DFT results

reaction 1/2 [RuCl2(CO)3]2(g) + 2 HI(g) → Ru(s) + 3 CO(g) + I2(g) + 2 HCl(g)
functional: ωB97M(2) with measured sublimation enthalpies
remark: the same calculation in ωB97M-V missed its lab check
reaction enthalpy at 298 K: 2.70 eV

clean Co(0001), reaction MoCl5 → MoCl4* + Cl* at a full inhibitor layer of aniline (bound by aniline → C6H6N* + ½ H2; 2.0 per nm²), less one molecule per cell,, 1.47 nm² cell, gas at 10 Pa
functional: transition-state theory on rev-vdW-DF2//r2SCAN+rVV10
remark: not checked against measurements; an unconfirmed saddle; its electronic state is in doubt; the product can fall back, so it assumes a further step that takes 1 s; with estimated vibrations
log10 of the net rate per site in s⁻¹ at 250 °C, for this reaction in the absence of competing ones: 3.6
log10 of the net rate per site in s⁻¹ at 400 °C, for this reaction in the absence of competing ones: 2.9
log10 of the net rate per site in s⁻¹ at 550 °C, for this reaction in the absence of competing ones: 2.4